Computed values

Crystal & Case & Method & Remark & Result \\
\hline
clean copper (111) surface & reaction Hf(NMe2)4 → C8H23HfN4* + H* (by C-H scission; Hf(NMe2)4 = tetrakis(dimethylamido)hafnium) at a full inhibitor layer of hexafluoroacetylacetone (enol) (bound by Hhfac → C5HO2F6* + ½ H2; 2.7 per nm²), less one molecule per cell,, lateral cell area 1.48 nm², under 10 Pa of gas & transition-state theory on r2SCAN+rVV10 & not checked against measurements; an unconfirmed saddle; the inhibitors move aside, over an unknown barrier; with estimated vibrations & Arrhenius parameter E$_{a}$ for the rate constant from the adsorbed state at 250 °C 0.51 eV; log10 A (s⁻¹), reaction from the adsorbed state, 250 °C 9.9; base-10 logarithm of the unimolecular rate constant from the adsorbed state in s⁻¹ at 250 °C 5.0; log10 of the reaction probability per impingement at T = 250 °C -4.0 \\
reaction cyclo[C(C(C)2)CHCHC(CH2)CHCH]* → cyclo[C(CC)CHCHC(CH2)CHCH]* + C* on Ru(0001) & - & RPBE//rev-vdW-DF2 & not checked against measurements & energy of reaction with all species adsorbed separately 0.01 eV \\
amorphous InGaZnO4 of low density (5.53 g/cm³) & O atom (of a hydroxyl; neighbours Zn at 1.91 Å (which has 4 O), Zn at 1.97 Å (3 O); H at 1.002 Å; 1.0 Å from the defect) at interstitial H (charge -1; as a hydroxyl; nearest metals Zn at 2.4 Å, Zn at 2.5 Å, Zn at 2.7 Å, In at 3.2 Å and Ga at 3.3 Å) & HSE06 on r2SCAN geometries & such values missed their lab check; a learned potential made the glass; it may ionize in a larger cell; metals trap two of the electrons, and in HSE06 such forms are almost never as stable as charge +1; includes a lasting rearrangement of the glass; the sign means little, as η is near 1 & ¹⁷O quadrupolar coupling constant C_Q -3.87 MHz; asymmetry parameter of the nuclear quadrupole interaction 0.91 \\
methyl-terminated OSG (SiCOH) with Me/Si = 1.0 (Si$_{22}$C$_{22}$O$_{33}$H$_{66}$ cell) & reaction Si-O + HBr → Si-Br + H-O of one molecule with one Si-O bond, at one 1.65 Å bond selected for a low product energy, attacked Si coordinated by 3 O and 1 C, leaving O by 2 Si, Si–O–Si angle 128° & PBE0-D3(BJ) on r2SCAN+rVV10 geometries & not checked against measurements; the glass is a bond-switching model & ΔE(free molecule + empty glass → pre-reaction complex) -0.18 eV \\
H-passivated Si(001)-2×1, except at the reaction site, with a single Sn atom in the closest non-bonded top-layer site of the same type & reaction SiH2Cl2(g) → SiH2Cl* + Cl* (dissociative adsorption) at the two atoms of one dimer (bare Si and bare Si), surface cell area 2.36 nm² & transition-state theory on r2SCAN+rVV10 & this method missed its lab check on barriers & log10(rate/s⁻¹) per free site from the gas at 1 Torr, 400 °C 3.2; log10(rate/s⁻¹) per free site from the gas at 1 Torr, 600 °C 2.8; log10(rate/s⁻¹) per free site from the gas at 1 Torr, 800 °C 2.6; log10(rate/s⁻¹) per free site from the gas at 1 Torr, 1000 °C 2.5; log10[k(400 °C)/s⁻¹], starting from the adsorbed state 11.5; log10[k(600 °C)/s⁻¹], starting from the adsorbed state 11.5 \\
a-In-Ga-O (cation ratio In:Ga = 1:2) & O atom (neighbours Ga at 1.81 Å (which has 3 O), Ga at 1.98 Å (6 O), In at 2.02 Å (6 O); 3.26 Å from the defect) at an O vacancy (charge +1; the missing O was bonded to 2 In and 1 Ga; nearest metals Ga at 1.9 Å, In at 2.1 Å, In at 2.7 Å, Ga at 3.5 Å and Ga at 3.5 Å) & r²SCAN & a learned potential made the glass; this form is never the stable one in HSE06 & s contribution to the local spin moment in the PAW sphere 0.003 electrons; atomic p spin population (PAW sphere) 0.059 electrons \\
dissociative electron attachment to gas-phase CuF(OH) yielding F⁻ and Cu(OH) & - & r2SCAN-D4//ωB97X-D3(BJ) & not checked against measurements; the double hybrid and the other functionals disagree & 0 K thermochemical threshold energy 1.06 eV \\
reaction Ru(C6H6)(chd)(g) + SiCl4(g) + H2(g) → RuSi(s) + 2 C6H6(g) + 4 HCl(g) & chd: 1,3-cyclohexadiene & RPBE//rev-vdW-DF2 & this method missed its lab check, putting depositions too far uphill & ΔE$_{el}$ for the reaction 0.21 eV; ΔG at 200 °C with each gas at 1 bar -2.12 eV; ΔG at 300 °C with each gas at 1 bar -2.56 eV; ΔG at 400 °C with each gas at 1 bar -2.99 eV \\